DFT results

Calculations on Fe4Ni3PtSi16 [No. 123] with r2SCAN yield a mean linear thermal expansion at 300 K in the full quasi-harmonic approximation by r2SCAN of 9.2 10⁻⁶/K and a share of the positive part of the expansion at 300 K that modes with a negative Grüneisen parameter cancel, by r2SCAN of 0.00 %.
Calculations on ZrAu2Al2 [No. 57] with r2SCAN yield a formation energy of -0.58 eV/atom.